DFT results

At the DFT-r2SCAN level, an O atom (bonded to 1 In, 1 Ga and 2 Zn; 3.32 Å from the defect) at an O vacancy holding two H (charge +2; as one H on metal and a hydroxyl; the missing O was bonded to 2 In, 1 Ga and 1 Zn; nearest metals Zn at 1.8 Å, Ga at 1.9 Å, In at 2.8 Å, In at 2.8 Å and In at 3.2 Å) in amorphous 3:2:1 indium-gallium-zinc oxide (remark: such values missed their lab check; a learned potential made the glass; the sign means little, as η is near 1) shows a ¹⁷O NMR quadrupolar coupling parameter C_Q of -1.96 MHz and an electric-field-gradient (EFG) asymmetry η of 0.99.

At the RPBE ΔSCF on r²SCAN+rVV10 geometries level, a surface W atom (bonded to 10 W, and to C and O of the adsorbate; 0.1 Å above the adsorbate-free surface's top heavy atom) beside the adsorbed product of the step Cu(acac)2 → Cu(acac)* + acac* on adsorbate-free W(110) (coverage 0.88 per nm²) (remark: its lab check passed, but had no case like this; the product may have lower forms) shows an EB(W 4f7/2) (EF = 0, calibrated to one experimental line) of 31.42 eV and a W 4f7/2 binding energy shift relative to the substrate peak of 0.03 eV.

According to LC-ωPBE-D3(BJ)/SMD//B3LYP-D4, the breaking of the Sn-O bond in a cluster model of SnO, Sn(OH)-OSnOH, by aqueous H2O2 along a pathway that preserves the latter's O-O bond (3 further explicit waters, etchant at 1 mol/L, a path on which the metal first binds the new group) (remark: this method missed its lab check; the metal has fewer neighbors than in many solids, so may react far more easily than its film; the metal may hold too few waters; ωB97M-V's barriers on metals are below measured ones; forms with a further bridge, which can be much lower, were left out) has a largest free energy barrier at 25 °C measured from the reactants or any preceding minimum of 38.4 kJ mol⁻¹ and a decadic logarithm of the Eyring–Polanyi rate per bond in s⁻¹ at 25 °C with etchant at 1 mol dm⁻³ of 6.1.

At the r²SCAN+rVV10//rev-vdW-DF2 level, an adlayer of dmap on Al/Cu-terminated η2-CuAl(001) (axes b < c < a) (1.48 nm² cell, dmap: 1-dimethylamino-2-propoxide) (remark: not checked against measurements; lies above a mixture of thinner and denser layers in rev-vdW-DF2) shows an average formation energy ΔE_form per adsorbed species at 3.4 adsorbates/nm², with gaseous CH4, H2O, NH3 and H2 as references of 3.37 eV.

At the PBEsol ΔSCF on r²SCAN+rVV10 geometries level, a C atom (bonded to 3 H and C; one of 2 alike) of intact adsorbed AlMe2(OiPr) on silicon (100) surface in the 2×1 reconstruction with one fluorine atom bonded to each dimer atom (coverage 0.85 per nm²) (remark: its lab check passed, but had no case like this; at best metastable, as a reacted form is lower) shows a C 1s core-level binding energy (CLBE, from the surface's pre-adsorption vacuum level, aligned to one measured peak) of 290.77 eV.

According to DFT-r2SCAN, Ar at the Σ9 (114)[1-10] symmetric tilt grain boundary in bcc Mo (substituting on the most open Mo site, one solute atom per 0.84 nm²) (remark: this method missed its lab check) has an energy of the segregated solute minus that of the solute on a substitutional site in bulk Mo of -2.71 eV.

At the harmonic transition-state theory on rev-vdW-DF2 level, the reaction Ni(tmeda)(C2H5)Cl* → Ni(tmeda)Cl* + C2H5* on Ni(111) (tmeda: tetramethylethylenediamine) (remark: this method missed its lab check on barriers; the barrier may be too low, as DFT didn't follow the whole path) shows a log₁₀ of the forward rate constant kf (s⁻¹) at 200 °C of 10.8, a log₁₀ of the forward rate constant kf (s⁻¹) at 300 °C of 11.1, a log₁₀ of the forward rate constant kf (s⁻¹) at 400 °C of 11.3 and a log10(k_rev/s⁻¹) at 300 °C, per site at unit coverages of 4.5.

According to LAK on r²SCAN geometries, an O atom (bonded to 1 Ga and 3 Zn; 3.40 Å from the defect) at an O vacancy holding one H (charge -1; as H on metal; the missing O was bonded to 1 Ga and 2 Zn; nearest metals Ga at 1.8 Å, Zn at 1.9 Å, Zn at 2.5 Å, Ga at 2.9 Å and Zn at 3.4 Å) in amorphous In-Ga-Zn oxide (In:Ga:Zn = 1:3:6) (remark: such values missed their lab check; a learned potential made the glass; it may ionize in a larger cell; metals trap two of the electrons, and in HSE06 such forms are almost never as stable as charge +1) has a ¹⁷O NMR quadrupolar coupling parameter C_Q of 5.20 MHz.

At the DFT-r2SCAN level, V_Si near the SiO2/Si0.75Ge0.25(110) interface (Si0.75Ge0.25 pseudomorphic to Si) (4.7 Å into the Si0.75Ge0.25 from interface 1, at a site bonded to 1 Ge + 3 Si) (remark: one site in one model; shallow levels aren't counted) shows an equilibrium charge state with EF = E_VBM of Si0.75Ge0.25 of 0.00 e and a favored charge state under n-type-limit conditions, EF = EC of Si0.75Ge0.25 of -1 e.

At the rev-vdW-DF2 level, AlI3 adsorbed on Al-terminated Al3Ta(110) precovered with 7.2 Br per nm² (1.4 nm² cell) (remark: the surface itself rearranges; the layer rearranges into a lower form than its reference; an adsorbed state may be short-lived; the layer has a lower arrangement that the search missed; may include a further rebuilding of the surface) shows a shortest interfacial I–Al bond, adsorbate I to surface Al of 2.84 angstrom and a d_max(Al-I) within the adsorbate of 2.62 angstrom.

At the PBEsol on rescaled r²SCAN geometries level, a free-standing [100] nanowire (d = 0.59 nm) of AlOs (space group No. 221) (6 atoms per repeat, as Al3Os3, 300 K, current along the wire) (remark: not checked against measurements; its moments gain little, and may vanish with more k-points) shows a ballistic Landauer conductance of 4.99 G₀, a specific ballistic conductance Gb/A of 1.44 ×10¹⁵ S/m², a ratio of ballistic conductance per cross-sectional area to that of the bulk of 1.14, a σ/σ_bulk in the constant relaxation time approximation with τ = τ_bulk of 0.637 and a majority-spin ballistic conductance fraction G_maj/(G_maj + G_min) of 41 %.

At the HSE06//r²SCAN+rVV10 level, an isolated Cl adatom on the bare InP(110) surface (remark: the same calculation in r2SCAN+rVV10 missed its lab check on barriers) shows a hopping diffusion barrier E_hop along the lowest-barrier direction of 0.474 eV.